DFT results

With PBE, we obtain for the (11-20) surface of Ga3AsSb2 in P3m1 (4.2 Å film) a theoretical minimum direct band gap of 1.421 eV.